crystal; space group; case; method; remark; smallest-magnitude principal value of the ⁶⁹Ga hyperfine tensor [MHz]; ⁶⁹Ga principal hyperfine coupling constant (second largest in magnitude) [MHz]; ⁶⁹Ga A-tensor eigenvalue of largest magnitude [MHz]
wurtzite GaN; P63mc; Ru on Ga's site, charge 0, spin 1/2, about Cs symmetry, nucleus: Ga with 4 N at 1.93 to 1.96 Å, 6.39 Å from the atom with the most spin, mean of 2 alike; hybrid DFT (HSE06); the isotropic part lacks core polarization; 9.91; 10.0; 11.5